1. CaSbTe$_2$F in P4/nmm, no. 129: r2SCAN+rVV10 (remark: has imaginary modes) lowest phonon frequency ω$_{min}$ (imaginary shown as negative) -64 1/cm
2. Li$_{13}$P$_4$N$_{10}$Cl$_3$ in Fm$\bar{3}$m, no. 225: r²SCAN (remark: has imaginary modes) lowest phonon frequency ω$_{min}$ (imaginary shown as negative) -48 1/cm, highest lattice vibrational frequency 1177 1/cm